compound & system & theory & remark & Mo 3d5/2 core-level binding energy relative to EF (calibrated against one experimental peak) [eV] & molybdenum 3d5/2 core-electron binding energy shift (ΔCEBE) from the same level in the substrate [eV] & Mo 3d5/2 XPS shift due to initial-state effects, measured from the substrate's own peak [eV] & Mo 3d5/2 final-state shift vs. the substrate line [eV] \\
\hline
adsorbate-free Mo (110) facet & surface Mo atom (bonded to 10 Mo, and to 2 C and Ru of the adsorbate; 0.1 Å below the adsorbate-free surface's top heavy atom) beside intact adsorbed tricarbonyl(2,3-dimethylbutadiene)ruthenium, adsorbed at an areal density of 0.89/nm² & r2SCAN ΔSCF on r2SCAN+rVV10 geometries & its lab check passed, but had no case like this; at best metastable, as a reacted form is lower & 227.45 & -0.44 & -0.41 & -0.03 \\